1. Si2CGe (Pmn21), (100) surface, 6.5 Å film: DFT (PBE) (remark: doubtful: it includes the strain energy of another functional's geometry) surface formation energy 0.67 J m⁻²
2. ZrSnS4 (P2/m), ultrathin sheet, 3-layer stack: HSE06 hybrid DFT E_vac − E_VBM 7.23 eV
3. HfZrTiN3 (I4mm), neutral nitrogen vacancy (V(N)) (next to 4 Hf, 1 Ti and 1 Zr), 30-atom supercell: DFT (PBE) density of states within about 0.4 eV of the Fermi energy 0.395 states/eV per atom
4. ordered Sn0.5Si0.5O2(010) surface (P2_1/c), 6.8 Å slab: DFT (PBEsol) CBM depth below vacuum 5.90 eV
5. CsK3Cl4 (Pm-3m): DFT (PBE) ρ 2.269 g/cm³, average nearest-neighbor distance ⟨dNN⟩ 3.298 Å, a-axis lattice constant 6.595 Å, average distance d_avg from K to the 6 nearest atoms 3.298 Å, average distance d_avg from Cs to the 6 nearest atoms 3.298 Å
6. TaNbCN(010) surface (Cm), 6.0 Å slab: DFT-LDA work function Φ 4.06 eV
7. Cd3Hg2S4Se (R3m), (11-20) surface, 8.5 Å film: DFT (PBE) E_vac − E_VBM 5.78 eV
8. CuAgI2 (P-4m2): GFN1-xTB (tight binding) theoretical band-gap energy 2.61 eV
9. Na2ClF (P4/mmm), (110) surface, 5.3 Å film: DFT (PBEsol) CBM depth below vacuum 1.33 eV
10. Li3PSeS3 (Cm): r2SCAN meta-GGA static dielectric constant κ 6.9
11. niobium phosphide(110) surface (I4_1md), 7.1 Å slab: MS2 work function Φ 3.89 eV
12. ScInTa2O8 (P2): DFT (PBE) theoretical band-gap energy 3.50 eV